Computed values

Task: estimate the harmonic phonons (r2SCAN+U, with PBEsol+U's Born charges) result for Li4Ni3O9Ti2 (C2/m).
Answer: lowest optical phonon at Γ (negative if imaginary) by r2SCAN+U 142 cm⁻¹, highest phonon at Γ without the LO shift by r2SCAN+U 696 cm⁻¹, lowest phonon among the waves that double the cell (negative if imaginary) by r2SCAN+U 82 cm⁻¹, most imaginary phonon (negative, or 0 if there is none) by r2SCAN+U 0 cm⁻¹, top of the phonon spectrum by r2SCAN+U 763 cm⁻¹ and mean phonon frequency by r2SCAN+U 370 cm⁻¹